gadolinium titanate (Gd2Ti2O7) in Fd-3m, #227, Gd 3d5/2 level
functional: HSE06
binding energy from the valence band top: 1179.96 eV

C-type gadolinium oxide, Gd 3d5/2 level
functional: HSE06
binding energy from the valence band top: 1179.36 eV

Sr2Cu3O5 in Cmmm, #65, Cu 2p level, reference: copper, in space group 225
functional: r²SCAN
remark: Divalent Cu's line probably comes out about 2 eV too low, so even the shift's sign may be wrong
binding energy from the valence band top: 931.63 eV
binding energy shift: -1.07 eV
screening part of the shift: -1.14 eV

gadolinium niobate (GdNbO4) in C2/c, #15, Gd 3d5/2 level
functional: HSE06
binding energy from the valence band top: 1179.51 eV

M-type gadolinium tantalate, Gd 3d5/2 level
functional: HSE06
binding energy from the valence band top: 1179.52 eV

ZnV2O4 in I4_1/a, #88, V 2p level, reference: vanadium, in space group 229
functional: r²SCAN
binding energy from the valence band top: 512.25 eV
screening part of the shift: -0.27 eV

cesium chromium trichloride (CsCrCl3) in C2/c, #15, Cr 2p level, reference: chromium, in space group 229
functional: r²SCAN
binding energy from the valence band top: 572.70 eV

spinel Cu2GeO4, Cu 2p level, reference: copper, in space group 225
functional: r²SCAN
remark: Divalent Cu's line probably comes out about 2 eV too low, so even the shift's sign may be wrong
binding energy from the valence band top: 930.95 eV
binding energy shift: -1.75 eV
initial state part of the shift: -0.69 eV
screening part of the shift: -1.06 eV

Cu4FeGe2S7 in C2, #5, Fe 2p level, reference: LaFePO, in space group 129
functional: r²SCAN
binding energy from the valence band top: 707.22 eV
binding energy shift: 0.42 eV
screening part of the shift: 0.05 eV

monoclinic wolframite-type copper tungstate, Cu 2p level, reference: copper, in space group 225
functional: r²SCAN
remark: Divalent Cu's line probably comes out about 2 eV too low, so even the shift's sign may be wrong
binding energy from the valence band top: 930.56 eV
binding energy shift: -2.14 eV
screening part of the shift: -1.59 eV